According to r2SCAN+rVV10, an N atom (in C2H6HfN; bonded to 2 C and Hf) of the adsorbed product of the step O-H* + (O)2Hf(NMe2)2* → (O)3Hf(NMe2)* + HNMe2 (earlier: Hf(NMe2)4 binds at O-H and loses NMe2 as HNMe2, then the grafted group loses NMe2 as HNMe2 to another O-H) on hydroxylated (-111) surface of monoclinic HfO2 with 2.3 terminal and 2.3 bridging OH groups per nm² (adsorption density 0.76 nm⁻²) (remark: the product may have lower forms) has a shortest N–C bond of 1.44 Å, a max. N-C bond distance of 1.45 Å, a length of the N–Hf bond of 2.03 Å and a perpendicular height above the outermost heavy atom of the adsorbate-free substrate of 2.4 Å.